Computed values

[DFT (PBEsol)] rock salt-type Ga0.75Sc0.25N:Al (25% of cations), zero pressure, one Ga24Sc12Al12N48 SQS (remark: the same calculation in HSE06 missed its lab check): calculated band gap (counting any defect levels) = 1.84 eV